Simulation summary

At the DFT (r2SCAN) level, Cu2ScGaO4 (R-3m, no. 166) (superlattice with a 1 + 1 repeat) shows an effective mass of electrons of 0.49 mₑ.
Experiment gives unstrained BP (zincblende, F-43m) an electron mass of 0.67 m_e (300 K). According to PBE+D4, cubic BP (+3.38% shear, axes [110] and [001]) has an effective mass of electrons of 0.33 mₑ.
At the vdW-DF level, ZnSiN2 (R3m) (+1.5% biaxial strain in the (0001) plane, other dimensions held) shows an effective mass of electrons of 0.18 mₑ.
As measured, GaAs (zincblende, F-43m) at ambient pressure has an electron mass of 0.066 m_e (300 K). At the RPBE level, ZB GaAs (at p = 4 GPa) shows an effective mass of electrons of 0.05 mₑ.
According to GFN1-xTB (tight binding), BN (Fmm2, no. 42) (at p = 1 GPa) has an effective mass of electrons of 0.91 mₑ.
At the WC level, Mg2SiO4 (Fd-3m) (+2.4% uniaxial strain along [001]) shows an effective mass of electrons of 0.37 mₑ.
According to DFT (PBEsol), CdZn2S3 (P3m1, no. 156) has an effective mass of electrons of 0.15 mₑ.
At the DFT (LDA) level, calcite-type ScBO3 (with the lattice vectors of InBO3) shows an effective mass of electrons of 1.43 mₑ.
According to DFT (PBEsol), Na2Se (Fm-3m, no. 225) (with the lattice vectors of Na2S) has an effective mass of electrons of 0.23 mₑ.
According to PBEsol+D3, inverse perovskite K3AuO ((001)-plane biaxial strain: -1.5%, cell clamped out of plane) (remark: doubtful) has an effective mass of electrons of 0.29 mₑ.
According to LDA (VWN), CaZn2P2 (P-3m1) (-3% uniaxial strain along [0001], other dimensions held) has an effective mass of electrons of 0.32 mₑ.
According to PBE+D3, cubic CaF2 has an effective mass of electrons of 0.55 mₑ.
According to DFT (r2SCAN), Sc2InAlN4 (Cmmm, no. 65) (remark: doubtful) has an effective mass of electrons of 0.34 mₑ.
According to DFT (LDA), InBPSb (P3m1) (remark: doubtful: the gap is so narrow that the bands may be inverted) has an effective mass of electrons of 0.27 mₑ.
At the DFT (PBEsol) level, YAlN2 (P3m1, no. 156) shows an effective mass of electrons of 0.25 mₑ.
According to DFT (PBEsol), defect chalcopyrite CdGa2Te4 (I-4, no. 82) (remark: doubtful) has an effective mass of electrons of 0.11 mₑ.